In-Zn-O in the amorphous phase (In:Zn at. ratio 1:5), Zn atom (with a share of the trapped electrons; neighbours O at 2.01, 2.01 and 2.04 Å; nearest metal Zn at 2.60 Å; 1.99 Å from the defect) at an O vacancy (charge 0; the missing O was bonded to 1 In and 3 Zn; nearest metals Zn at 1.7 Å, Zn at 1.9 Å, Zn at 2.0 Å, In at 2.6 Å and Zn at 3.1 Å)
functional: HSE06 ΔSCF on r2SCAN geometries
remark: not checked against measurements; a learned potential made the glass; it may ionize in a larger cell
Zn 2p core-level shift (CLS) from the mean Zn binding energy in the pristine film: -0.56 eV

transition state of the gas-phase ligand exchange Sc(Me-amd)Cp2 + SiH2Cl2 → ScCp2Cl + SiH2ClN(C(CH3)(NCH3))(CH3), singlet path, step 1 of 2; Me-amd: N,N'-dimethylacetamidinate
functional: ωB97X-D3(BJ)
absolute value of the imaginary frequency: 51 cm^-1
internuclear distance R(Sc–Si) of the additional bond between the two reactant fragments: 3.04 Å
Mayer bond order (MBO) of the additional Sc–Si bond linking the reactants: 0.19
internuclear distance R(Sc–H) of the additional bond between the two reactant fragments: 1.93 Å
Mayer bond order (MBO) of the additional Sc–H bond linking the reactants: 0.28
Hirshfeld charge of the first reactant fragment: 0.26 e

zinc-blende ZnS (F-43m, No. 216), Pb substitutional on Zn (PbZn)
functional: r2SCAN with HSE06 band edges
ZPL energy for electron capture by the +1 charge state: 2.19 eV
structural relaxation energy after a defect of charge +1 captures an electron: 0.45 eV
avg. phonon energy (e⁻ capture at q = +1): 38 meV
lower-bound estimate of the Huang–Rhys parameter S for electron trapping in charge state +1: 11.9
classical barrier height Eb for radiationless electron capture at defect charge +1: 1.66 eV
photoluminescence linewidth at room temperature for recombination of a conduction-band electron with the defect in charge state +1: 0.39 eV

acetylacetone (enol) adsorbed on GaN(10-10), with one F on each top Ga and one H on each top N, intact molecule, surface coverage 1.01 nm^-2
functional: HSE06-D3//r2SCAN+rVV10
remark: not checked against measurements
adsorption energy (negative if bound): -0.87 eV

CaAg2 (Imma, No. 74)
functional: r2SCAN+SOC
remark: not checked against measurements
Sharvin conductance per unit area through the (111) plane: 0.525 ×10¹⁵ S/m²
orientation-averaged ballistic conductance per unit area: 0.489 ×10¹⁵ S/m²

hydroxylated α-Al2O3(0001) surface with 5.1 terminal and 5.1 bridging OH groups per nm², Si atom (in C3H9Si; bonded to 3 C, and to O of the surface) of the adsorbed product of the step O-H* + SiMe3(NMe2) → O-SiMe3* + HNMe2, 0.73 nm⁻² coverage
functional: r2SCAN ΔSCF on r2SCAN+rVV10 geometries
remark: not checked against measurements; the product may have lower forms
binding-energy shift ΔEB of the Si 2p3/2 level from that of Si bound to N and 3 C in gaseous (CH3)3SiN(CH3)2: -0.13 eV
initial-state Si 2p3/2 core-level shift vs. Si bonded to N and 3 C in gas-phase Me3SiNMe2: 0.42 eV
ΔEFS(Si 2p3/2) relative to Si bonded to N and 3 C in gaseous (dimethylamino)trimethylsilane: -0.55 eV

second intermediate in the aqueous cleavage of the Si-O bond of SiF3-OSn(OH)3 (a cluster model of a silicate of Sn) by acid hydrolysis with H3O⁺, 3 further explicit waters, etchant at 1 mol/L, associative path; at this point: adduct
functional: ωB97M-V/SMD//B3LYP-D4
Wiberg bond order between the central Si and the leaving O: 0.48
partial charge on the central Si from IAO population analysis: 2.03 e
charge of the departing O atom in the intrinsic atomic orbital basis: -0.84 e

amorphous 2:1:2 indium-gallium-zinc oxide, Zn atom (bonded to 4 O; 3.69 Å from the defect) (the lower in coupling of 2 such) at an O vacancy (charge 0; the missing O was bonded to 1 In and 3 Zn; nearest metals Zn at 1.5 Å, In at 1.9 Å, Zn at 2.3 Å, Zn at 2.5 Å and Zn at 3.7 Å)
functional: DFT (r2SCAN)
remark: such values missed their lab check; a learned potential made the glass
⁶⁷Zn C_Q: -24.4 MHz
quadrupolar asymmetry parameter ηQ: 0.82